{"formula": "ferroelectric orthorhombic HfO₂", "case": "Y_Hf–Ta_Hf complex", "xc": "HSE06", "remark": "some electrons of Ta_Hf–Y_Hf(-3) may be the host's own", "binding energy of the complex for Ta_Hf²⁻ + Y_Hf⁻ -> (Ta_Hf-Y_Hf)³⁻ (energy released on pairing) [eV]": -0.02}